DFT results

With PBEsol+SOC, we obtain for CoAl4Ni2Cu [P4mm] an average DOS within approximately ±0.2 eV of the Fermi level of 0.359 states/eV per atom, a max. atomic spin moment m_s of 0.468 μB and a largest single-atom μ_orb (magnitude) of 0.020 μB.
Calculations on IrNi5CuPd [Immm] with r2SCAN yield an average DOS within approximately ±0.2 eV of the Fermi level of 1.058 states/eV per atom, a spin polarisation in the vicinity of the Fermi level of -50.36 % and a max. atomic spin moment m_s of 0.756 μB.
Calculations on FeRhCu [P4/nmm] (constrained to the FeRhPd lattice) with PBEsol yield an average DOS within approximately ±0.2 eV of the Fermi level of 1.132 states/eV per atom, a spin polarisation in the vicinity of the Fermi level of -17.37 %, a max. atomic spin moment m_s of 2.725 μB, a spin-orbit-induced magnetic anisotropy energy (positive for an easy axis) of 0.021 meV atom⁻¹, a K_u of 0.248 MJ/m³ and an orbital magnetic moment of the most magnetic element of 0.073 μB.
With mBEEF, we obtain for V6WPd [I4/mmm] an average DOS within approximately ±0.2 eV of the Fermi level of 0.807 states/eV per atom.
With r2SCAN, we obtain for YZnGa [Imm2] an average DOS within approximately ±0.2 eV of the Fermi level of 0.534 states/eV per atom and a relative total energy (P63/mmc phase taken as zero) of 14.02 meV atom⁻¹.
Calculations on Fe5Ge [P-3m1] (-0.5% biaxial strain parallel to (11-20)) with r2SCAN yield an average DOS within approximately ±0.2 eV of the Fermi level of 0.647 states/eV per atom, a spin polarisation in the vicinity of the Fermi level of -38.79 % and a max. atomic spin moment m_s of 2.604 μB.
With HSE06, we obtain for Ti4ZnSiC2 [P-6m2] an average DOS within approximately ±0.2 eV of the Fermi level of 0.317 states/eV per atom.
Calculations on Ga3AlN3As [Pm] with MGGAC yield an average DOS within approximately ±0.2 eV of the Fermi level of 0.021 states/eV per atom.
Calculations on anti-rutile Ti2N (-2.4% biaxial strain parallel to (100)) with r2SCAN (remark: doubtful: the average over energy may be far from the value at the Fermi level itself, and can even change the other way) yield an average DOS within approximately ±0.2 eV of the Fermi level of 0.442 states/eV per atom.
With MN12-L, we obtain for PdNiSi2 [P4mm] an average DOS within approximately ±0.2 eV of the Fermi level of 0.249 states/eV per atom and a mean Fermi velocity ⟨v_F⟩ of 6.373 10⁵ m/s.
Calculations on Sc3NiZn2 [P-3m1] with PBEsol yield an average DOS within approximately ±0.2 eV of the Fermi level of 0.698 states/eV per atom.
With LDA, we obtain for Cu3Se2 [R32] (at 16 GPa) an average DOS within approximately ±0.2 eV of the Fermi level of 0.756 states/eV per atom.